{"compound": "CsKCd2P2(11-20) slab", "space_group": "P-3m1, No. 164", "system": "4.4 Å thick layer", "method": "r2SCAN meta-GGA", "ionization energy [eV]": 2.41}
{"compound": "Ca2BN2F(001) slab", "space_group": "Pnma, No. 62", "system": "14.9 Å thick layer", "method": "OFR2", "ionization energy [eV]": 4.39}
{"compound": "GeS2(010) slab", "space_group": "Fdd2, No. 43", "system": "20.7 Å thick layer", "method": "r2SCAN meta-GGA", "ionization energy [eV]": 6.49}
{"compound": "Zr3Ti2S10", "space_group": "C2/m", "system": "sheet, 2 layers", "method": "MS1", "ionization energy [eV]": 6.50}